Computed values

Q: What does HSE06 give for CsSb(PO4)2 (0001) [P-3, trigonal] (terminated by a half layer of Cs over O, from the bulk band edges)?
A: The ionisation energy is 6.65 eV.

Task: estimate the HSE06 result for weberite-type La3TaO7 (0 0 1) (terminated by La2O3 over 2 O, from the bulk band edges).
Answer: ionisation energy 4.88 eV

Task: estimate the HSE06 result for silver hexafluorophosphate (1 1 0) [Fm-3m, cubic] (terminated by 2 F over AgPF2, from the bulk band edges).
Answer: ionisation energy 8.90 eV

Task: estimate the HSE06 result for the (011) surface of LiLa2SbO6 [P21/c] (ending in half a plane of Li over O, from the bulk band edges).
Answer: ionisation energy 6.14 eV

Q: What does r²SCAN give for KLYF (1 1 -1) [P21/c, monoclinic] (terminated by 2 F over K, from the bulk band edges)?
A: The ionisation energy is 7.93 eV.

Task: estimate the HSE06 result for Ba2InSbO6 (1 1 0) [Fm-3m, cubic] (terminated by 2 O over Ba2InSbO2, from the bulk band edges).
Answer: ionisation energy 7.16 eV

Q: What does HSE06 give for barium hexafluorosilicate (11-20) [R-3m, rhombohedral] (terminated by 2 F over BaSiF2, from the bulk band edges)?
A: The ionisation energy is 10.45 eV.

Q: What does r2SCAN+U give for the (100) surface of MgV4O10·4H2O [P-1] (ending in O over H, from the bulk band edges)?
A: The ionisation energy is 6.62 eV.

Task: estimate the HSE06 result for SbAs3Se6 (0 0 1) [P21/m, monoclinic] (terminated by Se over As, from the bulk band edges).
Answer: ionisation energy 5.31 eV

Q: What does HSE06 give for Cu2AlBSe4 (1 1 0) [I-4, tetragonal] (terminated by Se over CuAl, from the bulk band edges)?
A: The ionisation energy is 5.82 eV.

Task: estimate the r²SCAN result for the (0 1 0) facet of barium calcium uranium oxide (Ba2CaUO6) [P21/c, monoclinic] (terminated by O over O and Ba2CaUO2, from the bulk band edges).
Answer: ionisation energy 5.86 eV

Q: What does r²SCAN give for α-tungsten trioxide (1 0 2) [P4/ncc, tetragonal] (terminated by O over O and W, from the bulk band edges)?
A: The ionisation energy is 9.15 eV.